gaseous trimethylphosphine (PMe3), P atom (bonded to 3 C), isolated molecule by HSE06 ΔSCF on r2SCAN+rVV10 geometries → binding energy E$_{b}$ of the phosphorus 2p3/2 level with respect to the vacuum level on a scale anchored to one measured peak 135.87 eV, P 2p3/2 binding energy shift relative to P bonded to 3 H in gas-phase PH$_{3}$ -1.17 eV
bare InP(110), surface P atom (bonded to H and 3 In; 0.4 Å below the adsorbate-free surface's top heavy atom) beside reacted HBr (split into Br (on In) and H (on P)), coverage 0.68 per nm² by HSE06 ΔSCF on r2SCAN+rVV10 geometries (remark: its lab check passed, but had no case like this; other products may be lower) → P 2p3/2 binding energy (referenced to the vacuum level of the adsorbate-free surface, calibrated to one measured line) 134.21 eV, E$_{B}$(P 2p3/2) − E$_{B}$(substrate P 2p3/2) 0.87 eV
bare C54-TiSi2(001), P atom (bonded to 3 H, and to Ti of the surface) of intact adsorbed PH3, coverage 0.64 per nm² by PBEsol ΔSCF on r2SCAN+rVV10 geometries (remark: its lab check passed, but had no case like this; the thin slab distorts; the surface is metastable, as it has a lower form; at best metastable, as a reacted form is lower) → P 2p3/2 binding energy (referenced to the Fermi level, calibrated to one measured line) 131.03 eV
Al$_{2}$O$_{3}$/InP(001) stack (In-terminated substrate), mean line of the regular P atoms inside the InP in a stack by r2SCAN ΔSCF on HSE06 geometries (remark: one small model of the interface) → P 2p3/2 binding energy relative to the InP VBM, calibrated to one measured peak 127.82 eV
pristine RuAl (110) facet, P atom (in HP; bonded to H, and to 2 Ru of the surface) of reacted PH3 (split into HP (on Ru) and 2 × H (on Ru)), surface coverage 1.00 nm⁻² by PBEsol ΔSCF on r2SCAN+rVV10 geometries (remark: its lab check passed, but had no case like this; other products may be lower) → P 2p3/2 binding energy (referenced to the Fermi level, calibrated to one measured line) 129.17 eV
(2×2)-O/Ru(0001) (0.25 ML, hcp hollow), P atom (bonded to 3 H, and to Ru of the surface) of intact adsorbed PH3, surface coverage 0.99 nm⁻² by RPBE ΔSCF on r2SCAN+rVV10 geometries (remark: its lab check passed, but had no case like this; at best metastable, as a reacted form is lower) → P 2p3/2 binding energy (referenced to the Fermi level, calibrated to one measured line) 130.52 eV
(-111)-oriented monoclinic HfO$_{2}$ after surface hydroxylation (2.3 × 10¹⁴ terminal and 2.3 × 10¹⁴ bridging OH groups/cm²), P atom (bonded to 3 H, and to Hf of the surface) of intact adsorbed PH3, surface coverage 0.76 nm⁻² by PBEsol ΔSCF on r2SCAN+rVV10 geometries (remark: its lab check passed, but had no case like this) → P 2p3/2 binding energy (referenced to the vacuum level of the adsorbate-free surface, calibrated to one measured line) 136.29 eV
adsorbate-free Mo(110), P atom (bonded to 4 Mo of the surface) of reacted PCl3 (split into P (on Mo) and 3 × Cl (on Mo)), surface coverage 0.89 nm⁻² by PBEsol ΔSCF on r2SCAN+rVV10 geometries (remark: its lab check passed, but had no case like this; other products may be lower) → P 2p3/2 binding energy (referenced to the Fermi level, calibrated to one measured line) 128.22 eV
α-cristobalite SiO$_{2}$(101) slab with single (Q3) silanols at a coverage of 4.9 nm⁻², P atom (in F4P; bonded to 4 F, and to O of the surface) of reacted PF5 (split into F4HOP (with OH from the slab, with no bond to the surface) and F (on Si)), surface coverage 0.61 nm⁻² by PBEsol ΔSCF on r2SCAN+rVV10 geometries (remark: its lab check passed, but had no case like this; other products may be lower) → P 2p3/2 binding energy (referenced to the vacuum level of the adsorbate-free surface, calibrated to one measured line) 142.04 eV
distorted cubic TaN(100) without adsorbates, P atom (bonded to 3 H, and to Ta of the surface) of intact adsorbed PH3, surface coverage 0.65 nm⁻² by PBEsol ΔSCF on r2SCAN+rVV10 geometries (remark: its lab check passed, but had no case like this; the thin slab distorts; the surface is metastable, as it has a lower form; the slab is probably too thin, so it may be 0.4 eV off) → P 2p3/2 binding energy (referenced to the Fermi level, calibrated to one measured line) 131.69 eV
gaseous phosphorus trichloride (PCl3), P atom (bonded to 3 Cl), isolated-molecule calculation by PBEsol ΔSCF on r2SCAN+rVV10 geometries → binding energy E$_{b}$ of the phosphorus 2p3/2 level with respect to the vacuum level on a scale anchored to one measured peak 139.73 eV, P 2p3/2 binding energy shift relative to P bonded to 3 H in gas-phase PH$_{3}$ 2.69 eV
amorphous Al$_{2}$O$_{3}$ surface at a coverage of 7.2 OH per nm², P atom (in Cl2P; bonded to 2 Cl, and to O of the surface) of reacted PCl3 (split into Cl2P (on O) and HCl (with H from the slab, with no bond to the surface)), surface coverage 0.90 nm⁻² by r2SCAN ΔSCF on r2SCAN+rVV10 geometries (remark: its lab check passed, but had no case like this; one small patch, and a learned potential made the glass; the surface is metastable, as it has a lower form; other products may be lower) → P 2p3/2 binding energy (referenced to the vacuum level of the adsorbate-free surface, calibrated to one measured line) 138.03 eV
pseudomorphic GaP on Si(001), mean line of the regular P atoms inside the GaP in a stack by r2SCAN ΔSCF on HSE06 geometries (remark: one small model of the interface) → E$_{B}$(P 2p3/2) relative to the Si VBM, calibrated with one experimental line 128.79 eV
HfO$_{2}$ on (001)-oriented Si, added P atom (bonded to 3 Si at 2.29 to 2.35 Å; 0.5 Å into the Si from the interface) at a Si dangling bond (backed by three Si) with P in place of the Si (charge 0; 0.5 Å into the Si from the interface) in a stack by PBEsol ΔSCF on HSE06 geometries (remark: atoms' shifts narrowly missed their lab check; one small model of the interface) → E$_{B}$(P 2p3/2) relative to the Si VBM, calibrated with one experimental line 128.77 eV
pristine p(2×2)-reconstructed Si(100) with buckled dimers, P atom (bonded to 3 Cl, and to Si of the surface) of intact adsorbed PCl3, surface coverage 0.85 nm⁻² by HSE06 ΔSCF on r2SCAN+rVV10 geometries (remark: its lab check passed, but had no case like this; at best metastable, as a reacted form is lower; less sure, as electrons probably drifted into a level that the hole pulls down) → P 2p3/2 binding energy (referenced to the vacuum level of the adsorbate-free surface, calibrated to one measured line) 138.43 eV
bare Cu(111), P atom (in Cl2OP; bonded to O and 2 Cl, and to Cu of the surface) of reacted POCl3 (split into Cl2OP (on Cu) and Cl (on Cu)), coverage 1.14 per nm² by RPBE ΔSCF on r2SCAN+rVV10 geometries (remark: its lab check passed, but had no case like this; other products may be lower) → P 2p3/2 binding energy (referenced to the Fermi level, calibrated to one measured line) 131.72 eV